Q: What does mBJ give for monoclinic ScGaSi2O7 (C2) (in the ScInSi2O7 lattice) (remark: doubtful)?
A: The mh* (harmonic average over directions) is 2.857 mₑ.

Task: estimate the rev-vdW-DF2 result for cubic PbTiO3 (lead(II) titanate) (Pm-3m) (under an applied pressure of 5 GPa).
Answer: mh* (harmonic average over directions) 0.420 mₑ